First-principles data

Within r²SCAN+rVV10, amorphous Ge27Sb34Se39 (remark: a learned potential made the glass) is found to have a density of 5.241 g cm⁻³, a modulus of elasticity of 28.8 GPa, a mean coordination number (MCN) of 2.94, a mean bond length of 2.609 Å and an E_form of -0.0580 eV atom⁻¹.
amorphous Hf0.44La0.3Zr0.26O0.74N0.74 was studied in r²SCAN with HSE06's shift (remark: a learned potential made the glass), where its calculated Tauc gap equals 3.12 eV and its n (λ = 633 nm) equals 2.475.